Calculated properties

Crystal, Method, Specific heat at constant volume at 298 K [J g⁻¹ K⁻¹]
LT-ZrMo₂O₈, r2SCAN, 0.496